Calculated properties

Calculations on Mn on C's site in diamond (C) (in its lowest form at each charge) with HSE yield a relaxation volume (charge state -1, electron reservoir at the VBM) of 9.0 Å³, a defect relaxation volume in charge state -1 at E_F = E_CBM of 8.1 Å³, a slope of defect formation energy vs. (001) biaxial tensile strain, charge state -1, Fermi level at VBM of -463 meV/% and a dE_f/dε (uniaxial stress ∥ [110], tensile ε > 0, q = -1, E_F = E_VBM) of -229 meV/%.
Calculations on platinum digermanide [No. 58] (DFT-r2SCAN optimised structure, c_0 < a_0 < b_0) with HSE06 + Boltzmann transport with a constant mean free path (remark: the same calculation in r2SCAN missed its lab check) yield a Hall carrier density at 295 K from the absolute value of the average Hall coefficient of 1.19 ×10²² cm⁻³ and a carrier Hall mobility normalised to a mean free path of 1 nm at 295 K of 3.07 cm² V⁻¹ s⁻¹.
Calculations on interstitial O2 in amorphous Ga-Zn-O (Ga:Zn = 1:5) (charge -2, as a peroxide ion, with O bonded to Zn at 2.09 Å, Zn at 2.10 Å, and O bonded to Zn at 1.97 Å, Zn at 2.01 Å, Zn at 2.08 Å) with r²SCAN (remark: a learned potential made the glass) yield a bond length d(O-O) of 1.482 Å, a highest defect-mode frequency in the harmonic, fixed-host approximation of 862 cm^-1 and a Bader charge averaged over those O atoms of -0.72 e.
Calculations on polar Pca2₁ ZrO2 with cation-site fractions of 3.12% Ca and 3.12% Mo (mechanically free, single Zr30CaMoO64 SQS, monodomain, long axis as 1, polarization as 3, sign of P taken from the fluorite reference) with GGA-PBEsol (remark: not checked against measurements) yield a piezoelectric strain coefficient d33 of -2.6 pm/V, a piezoelectric strain coefficient d31 of -4.7 pm/V, a piezoelectric strain coefficient d32 of -3.1 pm/V, a piezoelectric strain coefficient d15 of -3.9 pm/V, a piezoelectric strain coefficient d24 of 10.6 pm/V and an effective thin-film piezoelectric constant d33,f, clamped in plane, along c of -4.95 pm/V.
Calculations on a freestanding NW (wire axis ∥ [0001], D = 1.05 nm) of cobalt [No. 194] (33-atom repeat unit) with RPBE on rescaled PBEsol geometries (remark: a lower magnetic state may have been missed) yield a largest atomic moment, m_max of 2.07 μ_B, a minimum local magnetic moment (negative if antiparallel to the largest) of 1.65 μ_B and a summed site magnetic moments Σm_i per 33-atom cell of 58.99 μ_B.
With r²SCAN, we obtain for an O atom (bonded to 4 In; 2.92 Å from the defect) at an O vacancy (charge +2; the missing O was bonded to 4 In; nearest metals In at 2.0 Å, In at 2.4 Å, In at 2.5 Å, In at 2.7 Å and In at 3.2 Å) in In2O3 in the amorphous phase (remark: such values missed their lab check; a learned potential made the glass; includes a lasting rearrangement of the glass) a nuclear quadrupole coupling constant C_Q of ¹⁷O of 2.59 MHz and a quadrupole asymmetry parameter η of 0.40.
Calculations on EtOH adsorbed on bare monoclinic HfO2(001) (coverage 0.95 per nm², reacted: split into C2H5O (on Hf) and H (on O), 1 O-H bond opened) with RPBE-D3//r2SCAN+rVV10 (remark: the surface is metastable, as it has a lower form; other products may be lower) yield a reactive adsorption energy relative to the gas-phase molecule (negative = exothermic) of -2.14 eV.
With r2SCAN-D4//PBE0-D3(BJ), we obtain for the gas-phase reaction [B(nPr)3]2 → 2 B(nPr)3 (remark: not checked against measurements; the dimer is a loose pair) a ΔH_298K of dissociation of 34.6 kJ mol⁻¹.